When Rh3Au/Ir/Pt(111) under −1% strain at 150 °C is calculated with PBE, the d-band center is -1.88 eV, the lowest exchange energy Eex with the second layer is 0.13 eV, the adsorption energy per adsorbed CO is -1.82 eV and the wavenumber of the C–O stretching vibration of CO adsorbed atop is 2029 cm-1.

When wurtzite BeSe in P63mc is calculated with r²SCAN, the shear modulus μ is 56 GPa and the Young's modulus E is 136 GPa.

We ran r²SCAN on hexagonal NaZr4Se5 in #194 and found that its site magnetic moment (max.) is 0.10 Bohr magnetons, its magnetization is 0.03 T, its magnitude of the spin polarisation of the Fermi-level density of states is 51 % and its FM stabilisation energy against the most favourable competing order is 1 meV per magnetic atom.

When the (103) surface of SrIr2Al2 in P4/nmm is calculated with r²SCAN, the surface energy γ is 1.4 J/m2.

When an As-for-Se substitution in orthorhombic Li3MgAlTe2Se2 in #62 is calculated with the study of a defect (r2SCAN+rVV10, against HSE06's band edges, with one trapped carrier's self-interaction removed), the defect formation enthalpy at mid-gap EF under the growth conditions most favourable to the defect is 0.58 eV.

We ran r2SCAN+rVV10 on hexagonal InGaO3 in #194 and found that its electron density-of-states effective mass is 0.23 m_e, its minimum directional electron effective mass is 0.22 m_e, its largest principal value of the conduction-band effective mass tensor is 0.23 m_e, its interband spacing to the next-higher band at the electron band edge is 2.38 eV, its density of states effective mass of holes mdh is 7.75 m_e and its hole effective mass in the lightest direction is 1.50 m_e.

When triclinic ZnAl2S4 in #1 is calculated with r²SCAN, the total magnetic moment per atom is 0.0 μB/atom.

When monoclinic Sr2(CN2)Cl2 in #12 is calculated with HSE, the calculated smallest direct band-gap energy Eg,dir is 5.91 eV.